Computed values

According to DFT-r2SCAN, NbMo$_2$TiC$_4$ (No. 25) has a mass density of 7.530 g cm⁻³, a mean NN distance of 2.173 Å, a lattice parameter a of 3.096 Å, a unit-cell parameter b of 4.371 Å, a c lattice constant of 6.205 Å and a mean Mo-site bond distance (CN = 6) of 2.191 Å.

At the DFT-PBEsol level, WO2 (Fm-3m) (+1% biaxial strain in the (001) plane) shows a lowest q = 0 optical phonon frequency ν$_{opt}$ (minus sign if imaginary) of -193.3 cm-1.

According to GW (G0W0@r2SCAN), CaY2GeO6 (R-3) has a calculated bandgap of 6.31 eV.

At the PET-MAD-S 1.6+D3(BJ) (machine-learned potential) level, 2H-tin disulfide ((0001) biaxial strain, ε = -3%) shows a strain energy E$_s$ of 22.69 meV/atom and an avg. in-plane stress (+ = tension) of -5.455 GPa.